Ir4 Si3 Sr1 (P4/mmm) by r2SCAN -> L* 73, a* -2, CIELAB yellow-blue coordinate b* -3, metric chroma C*$_{ab}$ 4
BaPdAg (P-6m2) by r2SCAN -> atomic volume 27.7 Å^3/atom
ordered PtSb$_{0.5}$As$_{0.5}$ (P3m1) by r2SCAN -> hyperbolic bandwidth 0.00 eV, average imaginary part of the interband relative permittivity (800–2500 nm) 29
Ag3 Br1 S3 Te1 (R3m) by r²SCAN+rVV10 -> Ag-site V$_{zz}$ 5.07 ×10²¹ V/m², asymmetry parameter of the electric field gradient at Ag 0.65, Te-site V$_{zz}$ -32.9 ×10²¹ V/m², asymmetry parameter of the electric field gradient at Te 0.00, S-site V$_{zz}$ 18.3 ×10²¹ V/m², asymmetry parameter of the electric field gradient at S 0.52
Rb3 Se2 Te2 V1 (Fmm2) by r²SCAN+rVV10 -> electron effective mass m$_{e}$* along the b direction 0.93 mₑ, effective electron mass in the a direction 1.5 mₑ, electron effective mass m$_{e}$* along the c direction 1.9 mₑ
alpha′-FeCo by r2SCAN -> real part of the dielectric function at 633 nm -0.85, ε$_{2}$ at 633 nm 19
Pd13Au3 (Amm2) by r2SCAN -> formation enthalpy -0.03 eV per atom
Fe2 Ni1 U1 (P4/mmm) by r2SCAN -> N(E$_{F}$) 0.83 per eV per atom
Y4GaAl (C2/c) by r2SCAN -> minimum Y–Ga interatomic distance 3.00 Å, minimum Y–Al interatomic distance 3.14 Å
Mn1 Se4 U1 (P2/m) by r²SCAN+rVV10 -> ħω_p 1.62 eV, root-mean-square Fermi velocity 3.04 ×10⁵ m/s, ρ$_{0}$ × λ 61.1 ×10⁻¹⁶ Ω m², lowest free-carrier plasma energy 0.85 eV, maximum plasma frequency 1.89 eV, best-axis ρλ 45.6 ×10⁻¹⁶ Ω m²
Cd$_{2}$ZrF$_{8}$·6H$_{2}$O (C2/c) by r²SCAN+rVV10 -> average QTAIM atomic volume of Cd 13.9 Å³, average QTAIM atomic volume of Zr 9.3 Å³, average QTAIM atomic volume of O 16.9 Å³, average QTAIM atomic volume of H 1.6 Å³, average QTAIM atomic volume of F 13.9 Å³
Ag2 F4 O2 Ru1 (C2/m) by r²SCAN+rVV10 -> electron effective mass in a direction tilted 24 degrees from the perpendicular to the ab plane 2.5 mₑ, electron effective mass m$_{e}$* along the b direction 4.9 mₑ, electron effective mass along an axis tilted 3 degrees from [10−1] 7.6 mₑ
Ag6AuSb (P-1) by r2SCAN -> formation enthalpy 0.06 eV per atom
Al2 Ba1 Ir1 (R3m) by r2SCAN -> ħω_p 4.16 eV, root-mean-square Fermi velocity 6.44 ×10⁵ m/s, ρ$_{0}$ × λ 19.4 ×10⁻¹⁶ Ω m², lowest free-carrier plasma energy 1.81 eV, maximum plasma frequency 4.93 eV, best-axis ρλ 14.0 ×10⁻¹⁶ Ω m²
SrPt5As2 (Immm) by r2SCAN -> magnitude of C$_{Q}$(As) 92.8 MHz, max. NQR freq. (As) 46.6 MHz
K2DySbTe4 (P2/m) by r²SCAN+rVV10 -> formation enthalpy -1.13 eV per atom